DFT results

Calculations on a random distribution of titanium vacancies in TiAl (space group P4/mmm, No. 123) (Ti-site fraction 12%, overall site fraction 5.9/100) with r2SCAN on PBEsol geometries (remark: a cell changed shape, which a film might not allow) yield a density of states at the Fermi level of 0.78 states/(eV atom).
Calculations on gaseous N2O (name: nitrous oxide) with ωB97X-D3(BJ) yield a zero-point energy of 0.312 eV.
Calculations on an O atom (bonded to 1 In, 1 Ga and 1 Zn at 1.84 to 2.11 Å) in amorphous InGaZnO4 (cooled at 270 K/ps) (defect-free, quenched sample 1) with HSE06 on r2SCAN geometries (remark: such values missed their lab check; a learned potential made the glass) yield a quadrupole coupling C_Q of ¹⁷O of -4.48 MHz.
With r2SCAN meta-GGA, we obtain for B-doped wurtzite Al$_{0.67}$Sc$_{0.33}$N with B on 16.7% of cation sites ((0001) layer biaxially strained by -1%, one Al$_{24}$Sc$_{16}$B$_{8}$N$_{48}$ quasirandom cell, no configurational averaging) (remark: not checked against measurements) a static permittivity perpendicular to c (at fixed strain) of 11.08 and a static permittivity along c (at fixed strain) of 15.96.
With B3LYP-D4/C-PCM, we obtain for Si(CH$_{3}$)$_{2}$(OH)–OH + HF (aqueous Si–O cleavage, low-k organosilicate cluster model) (3 additional explicit water molecules, 1 M etchant, associative mechanism) (remark: this method missed its lab check) a Gibbs energy rise at 25 °C (between the two points that set ωB97M-V's barrier) of 91.9 kJ/mol.
With r2SCAN meta-GGA, we obtain for vacancy-mediated migration of Si in TiAlN$_{2}$ (space group I4$_{1}$/amd, No. 141) (ordered-alloy cell, substitutional defect at N as a complex with a N monovacancy) a Bader charge of Si (at the transition state) of -0.66 e, a magnetic moment of Si (at the transition state) of 0.0 μB, a relaxation volume (at the transition state) of 19.2 Å³ and a shortest Si-N distance (at the transition state) of 1.70 Å.
Calculations on the reaction Al-O + H2O → Al-OH + H-O of one molecule with one Al-O bond in amorphous MgAl2O4 (at one 1.78 Å bond picked as typical, with the attacked Al bonded to 4 O, and the leaving O to 3 Al at angles of 112° and 117° to the bond) with PBE0-D3(BJ) on r2SCAN+rVV10 geometries (remark: barely checked against measurements; a learned potential made the glass; other bonds change too; probably about 0.2 eV too low, to judge by coupled cluster on molecules; the search is unsure in glasses with a metal; includes the molecule's move from another atom, where it may react more easily; the attacked bond doesn't fully break; a higher saddle may lie on the way) yield an activation barrier (from the molecule's lowest state beside the bond) of 1.29 eV.
Calculations on an isolated I⁰–Os⁰ atom pair (lowest-energy electronic solution found, vs. two non-interacting atoms) with scalar-relativistic PBE0 (remark: not checked against measurements) yield an interaction energy (0.4 Å apart) of 8608.8 eV, an interaction energy (0.45 Å apart) of 5976.9 eV, an interaction energy (0.5 Å apart) of 4296.1 eV, an interaction energy (0.6 Å apart) of 2382.0 eV, an interaction energy (0.7 Å apart) of 1372.9 eV and an interaction energy (0.8 Å apart) of 815.0 eV.
Calculations on adsorbed H$_{2}$O + adsorbed Cl → adsorbed HCl + adsorbed OH on Si-terminated tetragonal WSi$_{2}$(112) with RPBE//rev-vdW-DF2 (remark: not checked against measurements) yield a reaction energy (each species adsorbed separately) of 0.30 eV.
Calculations on Ti$_{3}$O (space group P-31c, No. 163) (r2SCAN-relaxed structure) with LAK + Boltzmann transport with a constant mean free path (remark: the same calculation in r2SCAN missed its lab check; the mean Hall coefficient's sign depends on the scattering that is assumed; so anisotropic that a polycrystal's value can lie far from the mean) yield an ordinary weak-field Hall coefficient at 295 K (negative if electron-like) (field along a) of -2.47 ×10⁻¹⁰ m³/C, an ordinary weak-field Hall coefficient at 295 K (negative if electron-like) (field along c) of 6.96 ×10⁻¹⁰ m³/C and an ordinary weak-field Hall coefficient at 295 K (negative if electron-like) (averaged over directions) of 0.673 ×10⁻¹⁰ m³/C.
Calculations on the reaction O-H* + Hf(NEtMe)4 → O-Hf(NEtMe)3* + HNEtMe (Hf(NEtMe)4 = tetrakis(ethylmethylamido)hafnium) on Cu$_{2}$O(100) surface bearing 5.6 bridging OH groups per nm², representing the native oxide of copper (at a gas pressure of 10 Pa, in a 1.43 nm² simulation cell) with transition-state theory on r2SCAN+rVV10 (remark: this method missed its lab check on sticking probabilities; an upper limit; no saddle was found) yield a log10 of the reaction probability per collision (250 °C) of 0.0.
Calculations on a freestanding HfO$_{2}$ membrane with (111) faces and 5 cation layers, derived from the cubic Fm-3m polymorph (at -3% biaxial strain, bare, held to its symmetry) with LDA on r2SCAN+rVV10 geometries (remark: not checked against measurements) yield an energy of the equally strained crystal that it was cut from relative to the bulk monoclinic (P21/c) phase without strain of 199.0 meV per cation.
Calculations on the gas-phase dissociative electron attachment e⁻ + GaCl(NEt2) → GaCl + NEt2⁻ with ωB97M-V//ωB97X-D3(BJ) (remark: not checked against measurements) yield a thermochemical threshold energy at 0 K of 0.06 eV.
With HSE06 hybrid DFT, we obtain for one F atom replacing one O atom in amorphous Ga-Zn oxide (Ga:Zn atomic ratio 1:5) (in place of an O atom that was bonded to four Zn atoms at 1.89, 1.94, 1.96 and 2.19 Å) (remark: a learned potential made the glass; not checked against measurements; one site in one model; the ion has left its site, so it's more like an interstitial near a neutral vacancy) a transition level below conduction band (+1/-1) of -0.17 eV.
With rev-vdW-DF2, we obtain for the band of the N-H stretch of hydrogen-bonded NH2 bonded to Hf and Si (one mode per cell) at the reacting site after the step N-HfCl3* + NH3 → N-HfCl2(NH2)* + HCl (earlier: HfCl4 binds at N-H and loses Cl as HCl) on β-Si$_{3}$N$_{4}$(0001) with 6.0 NH$_{2}$/nm² and 6.0 NH/nm² (1.5 nm² per periodic cell) (remark: the product may have lower forms) a mean length of the stretching bonds of 1.045 Å.
With rev-vdW-DF2, we obtain for the reaction Mo(acac)3(g) + 9/2 CH3CH2OH(g) → Mo(s) + 21/2 CH3CHO(g) + 3/2 C2H4(g) (acac: acetylacetonate) (remark: this method missed its lab check, putting depositions too far uphill) an electronic reaction energy of 7.24 eV, a reaction free energy with each gas at 1 bar (200 °C) of 0.81 eV, a reaction free energy with each gas at 1 bar (300 °C) of -0.34 eV and a reaction free energy with each gas at 1 bar (400 °C) of -1.48 eV.
With r2SCAN+rVV10, we obtain for bis(ethylcyclopentadienyl)ruthenium adsorbed on a full inhibitor layer of aniline (bound by aniline → C6H6N* + ½ H2; 3.4 per nm²), less one molecule per cell, on bare WC(0001), ending in W (in-plane cell area 0.88 nm²) (remark: crowded by its periodic images) a shortest distance from the molecule's H to the surface's W of 2.83 Å, a height of the precursor's Ru above the undisturbed layer's top heavy atom of 1.8 Å and a net Bader charge of the adsorbed molecule of -0.05 e.
With r2SCAN+rVV10, we obtain for P21/c ZrO$_{2}$ with 6.25% of the cations replaced by In, charge-balanced by O vacancies at 1.56% site concentration (zero stress, one Zr$_{30}$In$_{2}$O$_{63}$ special quasirandom structure (SQS)) (remark: not checked against measurements) a shortest edge of the pseudocubic cell of 5.141 Å, a middle edge of the pseudocubic cell of 5.224 Å and a longest edge of the pseudocubic cell of 5.306 Å.
With PBEsol on rescaled r2SCAN geometries (VASP), we obtain for Sn on As's site at the intrinsic stacking fault on (111) in GaAs (space group F-43m) (charge -1, relative to its site in the bulk on the polar fault's lower-energy side) (remark: not checked against measurements; uncertain by about 0.005 eV from the potential step across the fault) a site energy (0.4 Å from the fault's middle towards the anion face, in hexagonal stacking) of -0.009 eV and a site energy (2.9 Å from the fault's middle towards the cation face, in hexagonal stacking) of -0.009 eV.
Calculations on a C atom (bonded to 2 H and C) of gaseous isobutene (molecule in isolation) with PBEsol ΔSCF on r2SCAN+rVV10 geometries yield a core-level C 1s binding energy (from the vacuum level, calibrated to one measured line) of 289.85 eV and a core-level C 1s binding-energy shift (relative to C bonded to 4 H in gaseous CH4) of -0.99 eV.
With r2SCAN+rVV10//rev-vdW-DF2, we obtain for the dissociation step Mo(CO)$_{2}$(a) → Mo(CO)(a) + CO(a) on the Si-terminated (10-11) slab of hexagonal MoSi$_{2}$ (remark: the same calculation in rev-vdW-DF2 missed its lab check; the surface itself rearranges; only an estimate, as no saddle converged) an activation barrier from the adsorbed reactant of 0.83 eV.
Calculations on an O atom (bonded to 4 Zn at 1.85 to 2.00 Å) in amorphous 1:2:1 indium-gallium-zinc oxide (quenched sample no. 4, free of defects) with r2SCAN meta-GGA (remark: such values missed their lab check; a learned potential made the glass) yield a quadrupole coupling C_Q of ¹⁷O of -2.00 MHz and a field-gradient asymmetry η of 0.66.
Calculations on the surface reaction CHNH$_{2}$_ads → CNH$_{2}$_ads + H_ads on CoSi(100), Co/Si termination with harmonic transition-state theory on RPBE//rev-vdW-DF2 yield a log10 of the forward rate constant in s⁻¹ (200 °C) of 5.9, a log10 of the forward rate constant in s⁻¹ (300 °C) of 7.3, a log10 of the forward rate constant in s⁻¹ (400 °C) of 8.3 and a log10 of the backward rate constant in s⁻¹ (300 °C, per site at unit coverages) of 10.5.
Calculations on an In atom (bonded to 5 O; 2.76 Å from the defect) at an O vacancy holding two H (charge +2; as one H on metal and a hydroxyl; the missing O was bonded to 4 In; nearest metals In at 2.0 Å, In at 2.3 Å, In at 2.4 Å, In at 3.0 Å and In at 3.7 Å) in amorphous In2O3 with HSE06 on r2SCAN geometries (remark: such values missed their lab check, which had only other elements; a learned potential made the glass) yield a quadrupole coupling C_Q of ¹¹⁵In of -335 MHz.